LAK on r2SCAN geometries run on amorphous In-Ga oxide (In:Ga = 1:2), In atom (bonded to 5 O at 2.03 to 2.31 Å), defect-free, quenched sample 8 (remark: such values missed their lab check, which had only other elements; a learned potential made the glass; the sign means little, as η is near 1) finished: indium-115 quadrupolar coupling C_Q = -184 MHz
LAK on r2SCAN geometries run on amorphous In-Zn oxide (In:Zn = 1:3), O atom (bonded to 5 Zn at 2.00 to 2.19 Å), defect-free, quenched sample 7 (remark: such values missed their lab check; a learned potential made the glass) finished: ¹⁷O quadrupolar coupling constant C_Q = 1.52 MHz
r2SCAN+rVV10 on rescaled r2SCAN geometries run on cubic TiC (Fm-3m), I bound to the C vacancy (remark: not checked against measurements; the small cell strains the interstitial, raising its energy; the small cell strains the trapped impurity, raising its energy) finished: log10 of the vacancy concentration per host atom required to trap 50% of the I at 100 °C = -54.7, log10 of the vacancy concentration per host atom required to trap 50% of the I at 400 °C = -29.8, log10 of the vacancy concentration per host atom required to trap 50% of the I at 800 °C = -18.3
DD-PBE0 on HSE06 geometries run on sinoite (Si2N2O), pair made of fluorine replacing oxygen and aluminum replacing silicon, charge -1, spin 1/2, about C1 symmetry, nucleus: Al with 3 N at 1.83 to 1.87 Å and 1 F at 1.84 Å, part of the defect, 2.86 Å from the atom with the most spin (remark: this charge is never the stable one) finished: ²⁷Al quadrupolar coupling constant = 9.83 MHz, Voronoi atomic spin population ρ = 0.122 electrons
GGA-PBEsol run on cubic Ag (Fm-3m), Ag interstitial at the 1/2⟨110⟩ edge dislocation, dislocation with b = 1/2⟨110⟩ lying along ⟨112⟩ in the (111) slip plane, defect–image distance 9.9 Å along the line finished: core-centre distance of the minimum-energy site = 4.3 Å, excess Voronoi volume of its most stable site in the clean dislocation core = 3.4 %
r²SCAN run on amorphous ternary oxide containing gallium and zinc in a mole ratio of 1 to 2, Ga atom (bonded to 4 O; 3.36 Å from the defect) at an O vacancy (charge +2; the missing O was bonded to 2 Ga and 1 Zn; nearest metals Zn at 2.8 Å, Ga at 2.9 Å, Ga at 3.0 Å, Zn at 3.0 Å and Ga at 3.3 Å) (remark: not checked against measurements; a learned potential made the glass; includes a lasting rearrangement of the glass; without the cell's charged background, about 0.2 eV higher per unit of positive charge; with the core hole its sign may differ) finished: Ga 1s XPS binding energy shift (initial-state approximation) referenced to the mean of all Ga sites in the defect-free film = -0.07 eV, change in the atom's initial-state Ga 1s binding energy on introducing the defect = 0.13 eV
r2SCAN with semicore states run on non-crystalline In–Ga–Zn oxide with [In]:[Ga]:[Zn] = 5:1:3, O atom (bonded to 3 In and 1 Zn at 2.04 to 2.21 Å), quenched, defect-free, sample ID 6 (remark: such values missed their lab check; a learned potential made the glass) finished: ¹⁷O quadrupolar coupling constant C_Q = 1.86 MHz
LAK on r2SCAN geometries run on non-crystalline In–Ga–Zn oxide with [In]:[Ga]:[Zn] = 3:2:1, O atom (bonded to 1 In, 1 Ga and 2 Zn; 3.36 Å from the defect) at an O vacancy (charge +2; the missing O was bonded to 2 In and 1 Ga; nearest metals Ga at 2.3 Å, In at 2.5 Å, In at 2.6 Å, Zn at 2.9 Å and In at 3.1 Å) (remark: such values missed their lab check; a learned potential made the glass) finished: ¹⁷O quadrupolar coupling constant C_Q = -2.83 MHz
RPBE//rev-vdW-DF2 run on Al(C2H5)3* dissociation to Al(C2H5)2* and C2H5* on the Al-terminated RuAl(100) surface at a precoverage of 5.6 Cl nm⁻², in-plane cell area 1.07 nm² (remark: the search may have missed a lower arrangement of the layer) finished: activation barrier relative to the adsorbed reactant = 0.21 eV
rev-vdW-DF2 run on SiH2SiH2* → 2SiH2* step on Si-terminated Mo3Si(110) + 5.9 O/nm², in-plane cell area 1.35 nm² (remark: this method missed its lab check on clean surfaces' barriers; the layer rearranges into a higher form than its reference, and a lower one may exist; the saddle has no imaginary mode on a rigid slab) finished: Ea of the reverse step, with the products adsorbed apart as the reference = 0.52 eV
r2SCAN+rVV10//rev-vdW-DF2 run on the reaction Rh(MeCp)(chd)* → Rh(MeCp)* + chd* on Rh(211), chd: 1,3-cyclohexadiene (remark: the same calculation in rev-vdW-DF2 missed its lab check; an adsorbate's ring lies on the surface, and has nearly left its metal; DFT didn't follow the whole path; the slab's lower magnetic state isn't used) finished: activation barrier relative to the adsorbed reactant = 0.11 eV
r2SCAN+rVV10 run on a single Au adatom on bare wurtzite ZnO(10-10) (remark: this method missed its lab check on metal adatoms) finished: atomic adsorption energy with respect to the isolated atom (negative means binding) = -1.765 eV
RPBE//r2SCAN+rVV10 run on InF3 surface with (01-12) orientation, reaction In(tfac)2* + F* + Htfac(g) → In(tfac)3* + HF(g) (tfac = trifluoroacetylacetonate) at a top In atom (originally bonded to 6 F), surface area of 1.17 nm² per cell (remark: not checked against measurements; a state may be metastable; crowded by its periodic images) finished: ΔE_uptake of the ligand = 2.39 eV
r2SCAN+rVV10 run on monolayer TiOI2 (NbOI2 type), lowest form kept from a search in a 1×2 cell, on the polar form's lattice, space group Pmma (remark: not checked against measurements; only roughly relaxed, and may have returned to the polar or another known form) finished: E − E_polar = 1 meV per 8-atom cell, unsigned electrostatic potential step across it = 0.00 V, distance between the top and bottom atomic planes = 3.99 Å
DD-PBE0 on HSE06 geometries run on zinc-blende GaP (F-43m), S on P's site next to a vacancy of Ga, charge 0, spin 1, about C3v symmetry, nucleus: P with 3 Ga at 2.34 to 2.36 Å, with the most spin, mean of 3 alike (remark: the isotropic part lacks core polarization) finished: ³¹P isotropic hyperfine interaction a_iso = 209 MHz, axial hyperfine parameter b of phosphorus-31 (with A∥ = a + 2b) = 70.3 MHz
r²SCAN run on baddeleyite-type HfO2, pair made of a hydrogen interstitial and barium replacing hafnium, charge -1, atom: Ba with 7 O at 2.35 to 2.62 Å and 1 H at 2.84 Å, part of the defect finished: ground-state Bader charge of Ba = 1.57 e